Computed values

PW91 run on Co3NiSi4 (R3) finished: density of states within about 0.2 eV of the Fermi level = 0.391 states/eV per atom
PBE run on Rh3Cu3Al2 (R-3m) finished: lattice constant a = 4.256 Å, lattice constant c = 20.87 Å, density = 8.419 g/cm³, mean distance to the nearest neighbour = 2.531 Å, shortest distance from Rh to its first shell of neighbours = 2.458 Å, longest distance from Rh to its first shell of neighbours = 3.195 Å
PBE run on NaMnF4 (P21/c) finished: shortest distance from Mn to its first shell of neighbours = 1.846 Å, longest distance from Mn to its first shell of neighbours = 1.890 Å
PBE run on anatase-type zirconia, on the lattice of SnO2 (remark: without LO-TO splitting) finished: top optical phonon = 600 cm-1; vs measured: unstrained ZrO2 (monoclinic, P21/c): highest zone-centre phonon = 757 cm⁻¹ (highest Raman-active mode, Raman spectroscopy)